Simulation summary

We ran r²SCAN molecular dynamics on the recoil ejection of WCl from the surface of surface obtained by adding 7.1 Cl atoms per nm² to bare W(110) (kick along the outward normal to the group WCl as a whole with ligands that it shared with its neighbours, which has 10 W-W, 1 W-Cl and 2 Cl-W bonds to the surface and whose W lies 1.93 Å below the highest atom, 0.85 nm² cell at 0 K, one trajectory after a recoil of 12.68 eV) and found that its atomic-sphere magnetic moment of the WCl group at t = 16.15 fs is 0.00 μ_B, its atomic-sphere magnetic moment of the WCl group at t = 33.79 fs is 0.00 μ_B, its atomic-sphere magnetic moment of the WCl group at t = 53.72 fs is 1.95 μ_B, its atomic-sphere magnetic moment of the WCl group at t = 76.16 fs is 2.45 μ_B, its atomic-sphere magnetic moment of the WCl group at t = 101.92 fs is 3.26 μ_B and its atomic-sphere magnetic moment of the WCl group at t = 136.14 fs is 3.63 μ_B.